Q: What does optB88-vdW give for Zr4SiN5 (space group R-3m)?
A: The calculated band gap is 0.00 eV.

Q: What does PBE0 give for Ga5Al3Se5S3 (space group P3m1)?
A: The calculated band gap is 2.54 eV.

Task: estimate the r2SCAN+SOC result for HfY$_{3}$O (space group Pm$\bar{3}$m, No. 221).
Answer: calculated band gap 0.00 eV

Task: estimate the DFT-HSE06 result for ZrNb3Os (space group R3m).
Answer: calculated band gap 0.00 eV